DFT results

| Crystal | Case | Theory | Remark | Initial-state O 1s binding-energy shift (relative to its element's mean in the defect-free film) [eV] | Initial-state O 1s binding-energy shift (relative to the same atom without the defect) [eV] |
|---|---|---|---|---|---|
| amorphous phase of In-Ga-Zn-O with 4:2:3 cation stoichiometry | O atom (bonded to 1 In and 2 Ga; 2.91 Å from the defect) at an O vacancy (charge +2; the missing O was bonded to 2 In and 2 Zn; nearest metals Zn at 2.3 Å, In at 2.5 Å, Zn at 2.6 Å, In at 3.1 Å and In at 3.3 Å) | DFT (r2SCAN) | not checked against measurements; a learned potential made the glass; without the cell's charged background, about 0.2 eV higher per unit of positive charge; with the core hole its sign may differ | 0.51 | 0.13 |
| amorphous phase of In-Ga-Zn-O with 3:1:2 cation stoichiometry | O atom (bonded to 3 In and 1 Zn; 2.55 Å from the defect) at interstitial H (charge -1; as H on metal; nearest metals Zn at 1.7 Å, In at 1.9 Å, In at 2.8 Å, Zn at 3.0 Å and Zn at 3.2 Å) | DFT (r2SCAN) | not checked against measurements; a learned potential made the glass; usually not the lowest form at this charge; includes a lasting rearrangement of the glass; without the cell's charged background, about 0.2 eV higher per unit of positive charge; with the core hole its sign may differ | 0.18 | -0.05 |
| amorphous InGaZnO4 of low density (5.24 g/cm³) | O atom (bonded to 1 In, 1 Ga and 1 Zn; 1.95 Å from the defect) at interstitial H (charge -1; as a hydroxyl; nearest metals In at 2.4 Å, In at 2.5 Å, Zn at 2.6 Å, Zn at 2.8 Å and Ga at 3.1 Å) | DFT (r2SCAN) | not checked against measurements; a learned potential made the glass; metals trap two of the electrons, and in HSE06 such forms are almost never as stable as charge +1; includes a lasting rearrangement of the glass; without the cell's charged background, about 0.2 eV higher per unit of positive charge; with the core hole its sign may differ | -0.67 | -0.43 |
| amorphous phase of In-Ga-Zn-O with 1:4:1 cation stoichiometry | O atom (bonded to 1 In and 2 Ga; 3.24 Å from the defect) at an O vacancy (charge 0; the missing O was bonded to 1 In and 2 Ga; nearest metals Ga at 1.3 Å, Ga at 1.7 Å, In at 2.5 Å, Ga at 3.1 Å and Ga at 3.4 Å) | DFT (r2SCAN) | not checked against measurements; a learned potential made the glass; with the core hole its sign may differ | 0.10 | 0.11 |
| amorphous In-Ga-Zn oxide (In:Ga:Zn = 1:2:1) | O atom (bonded to 2 Ga and 1 Zn; 2.88 Å from the defect) at an O vacancy (charge 0; the missing O was bonded to 2 Ga and 1 Zn; nearest metals Zn at 1.6 Å, Ga at 1.6 Å, Ga at 1.6 Å, Ga at 3.1 Å and Ga at 3.3 Å) | DFT (r2SCAN) | not checked against measurements; a learned potential made the glass; with the core hole its sign may differ | 0.18 | 0.04 |
| amorphous phase of In-Ga-Zn-O with 2:1:1 cation stoichiometry | O atom (bonded to 4 In; 3.97 Å from the defect) at interstitial H (charge -1; as a hydroxyl; nearest metals Ga at 2.4 Å, In at 2.7 Å, In at 2.9 Å, Zn at 2.9 Å and In at 3.1 Å) | DFT (r2SCAN) | not checked against measurements; a learned potential made the glass; the structure isn't a minimum in HSE06; it may ionize in a larger cell; metals trap two of the electrons, and in HSE06 such forms are almost never as stable as charge +1; includes a lasting rearrangement of the glass; without the cell's charged background, about 0.2 eV higher per unit of positive charge; with the core hole its sign may differ | -0.36 | 0.03 |
| amorphous phase of In-Ga-Zn-O with 5:1:6 cation stoichiometry | O atom (bonded to 2 In and 2 Zn; 3.47 Å from the defect) at interstitial H (charge +1; as a hydroxyl; nearest metals Zn at 2.3 Å, In at 2.4 Å, In at 2.5 Å, Zn at 2.6 Å and In at 3.0 Å) | DFT (r2SCAN) | not checked against measurements; a learned potential made the glass; without the cell's charged background, about 0.2 eV higher per unit of positive charge; with the core hole its sign may differ | -0.03 | 0.12 |
| amorphous phase of In-Ga-Zn-O with 1:1:2 cation stoichiometry | O atom (of a hydroxyl; neighbours Zn at 1.94 Å (which has 4 O), Zn at 2.14 Å (5 O), Zn at 2.16 Å (4 O); H at 0.967 Å; 0.97 Å from the defect) at interstitial H (charge +1; as a hydroxyl; nearest metals Zn at 2.5 Å, Zn at 2.6 Å, Zn at 2.6 Å, Zn at 2.9 Å and Zn at 3.0 Å) | DFT (r2SCAN) | not checked against measurements; a learned potential made the glass; includes a lasting rearrangement of the glass; without the cell's charged background, about 0.2 eV higher per unit of positive charge; with the core hole its sign may differ | 1.19 | 1.19 |
| amorphous oxide of In and Zn in the atomic ratio 1:3 | O atom (bonded to 1 In and 3 Zn; 3.93 Å from the defect) at an O vacancy (charge +2; the missing O was bonded to 1 In and 3 Zn; nearest metals In at 2.1 Å, Zn at 2.3 Å, Zn at 2.7 Å, Zn at 3.1 Å and Zn at 3.2 Å) | DFT (r2SCAN) | not checked against measurements; a learned potential made the glass; without the cell's charged background, about 0.2 eV higher per unit of positive charge; with the core hole its sign may differ | 0.27 | 0.12 |
| amorphous phase of In-Ga-Zn-O with 10:1:1 cation stoichiometry | O atom (bonded to 2 In and 1 Ga; 2.76 Å from the defect) at an O vacancy holding one H (charge +1; as H on metal; the missing O was bonded to 3 In and 1 Zn; nearest metals In at 2.1 Å, In at 2.2 Å, Zn at 2.4 Å, In at 2.8 Å and In at 3.4 Å) | DFT (r2SCAN) | not checked against measurements; a learned potential made the glass; without the cell's charged background, about 0.2 eV higher per unit of positive charge; with the core hole its sign may differ | 0.18 | 0.31 |
| amorphous oxide of Ga and Zn in the atomic ratio 2:1 | O atom (bonded to 3 Ga; 2.60 Å from the defect) at an O vacancy holding one H (charge -1; as H on metal; the missing O was bonded to 2 Ga and 2 Zn; nearest metals Ga at 1.1 Å, Ga at 1.7 Å, Zn at 2.5 Å, Ga at 3.2 Å and Zn at 3.4 Å) | DFT (r2SCAN) | not checked against measurements; a learned potential made the glass; metals trap two of the electrons, and in HSE06 such forms are almost never as stable as charge +1; includes a lasting rearrangement of the glass; without the cell's charged background, about 0.2 eV higher per unit of positive charge; with the core hole its sign may differ | 0.07 | -0.35 |
| amorphous form of Ga2O3 | O atom (bonded to 3 Ga; 3.45 Å from the defect) at interstitial H (charge -1; as H on metal; nearest metals Ga at 1.5 Å, Ga at 3.0 Å, Ga at 3.1 Å, Ga at 3.1 Å and Ga at 3.2 Å) | DFT (r2SCAN) | not checked against measurements; a learned potential made the glass; usually not the lowest form at this charge; without the cell's charged background, about 0.2 eV higher per unit of positive charge; with the core hole its sign may differ | 0.61 | -0.01 |